Calculated properties

crystal	symmetry	case	theory	remark	result	experimental value
ScMgAl2	P4/mmm	-	r²SCAN+rVV10	-	V/N 19 Å³/atom	-
Co2NbSn	Fm-3m	-	DFT-r2SCAN	-	largest local moment 1.45 μB; magnetisation μ$_{0M}$ 0.60 T; magnitude of the spin polarisation of the Fermi-level density of states 93 %; E(lowest non-FM order) − E(FM) 84.8 meV per magnetic atom	saturation moment per atom = 0.172 μB
Ba$_{3}$VTe$_{5}$	P6$_{3}$/mcm	-	DFT-r2SCAN	-	crystal density 5.96 g cm⁻³; formation energy ΔE$_{cp}$ relative to the most competing phases 55 meV atom⁻¹; cohesive energy of the solid 4.00 eV/atom; D(E$_{F}$) 0.11 per eV per atom	-
CuTcO$_{4}$	P3$_{1}$21	-	r²SCANh	-	formation enthalpy -1.2 eV/atom	-
YScH$_{2}$O$_{2}$	I-42d	temperature: 300	Boltzmann equation in r²SCAN	-	orientationally averaged κ$_{lat}$ at 300 K from r2SCAN 11.7 W/mK; minimum over directions of the lattice thermal conductivity κ$_{l}$ at 300 K from r2SCAN Boltzmann transport 11.31 W/mK; ratio of maximum to minimum directional lattice thermal conductivity at 300 K from the Boltzmann transport equation with the r2SCAN functional 1.09; average relative linewidth ⟨Γ/ω⟩ at 300 K from the r2SCAN phonon Boltzmann equation 1.93 %; wave-like tunneling fraction of the lattice thermal conductivity at 300 K from the Boltzmann transport equation with r2SCAN 3.46 %	-
CuCrP$_{2}$S$_{6}$ (copper chromium thiophosphate)	P2$_{1}$/c	-	r²SCAN+rVV10	the magnetic order is undecided	largest local moment 2.76 μB; magnetisation μ$_{0M}$ 0.00 T; E(lowest non-FM order) − E(FM) 0.0 meV per magnetic atom	-
NaSnCl$_{3}$ (sodium trichlorostannate)	R3c	-	r²SCAN+rVV10	-	bulk modulus 12 GPa	-
ZrNb$_{2}$O	P4/nmm	-	DFT-r2SCAN	-	calculated band gap 0.0 eV	-
LiCo3Ni4Si14	C2/m	(30-1) surface, no spin	DFT-r2SCAN	-	E$_{vac}$ − E$_{F}$ 4.5 eV	-
TiTaO3N	P212121	(111) surface	DFT-r2SCAN	perhaps lowered by a distortion	surface energy γ 1.4 J m-2	-
CdGeS	Imm2	-	r²SCAN+rVV10	-	formation enthalpy -0.5 eV/atom	-
Ra$_{4}$Ba$_{4}$PtHf$_{7}$O$_{24}$(1 0 0) slab	P-43m	-	r²SCAN+rVV10	-	surface energy γ 1.4 J m-2	-
AlBPN	R3m	-	DFT-HSE06	-	V/N 11 Å³/atom	-
CsAu$_{2}$Zn(10-17) slab	R-3m	-	DFT-r2SCAN	-	E$_{vac}$ − E$_{F}$ 2.3 eV	-
Al$_{2}$SiCN$_{2}$	Cmc2$_{1}$	-	DFT-r2SCAN	-	shear modulus 148 GPa; E 360 GPa	-
LiSc$_{7}$B$_{8}$O$_{4}$	P-3m1	-	DFT-r2SCAN	-	formation enthalpy -1.7 eV/atom	-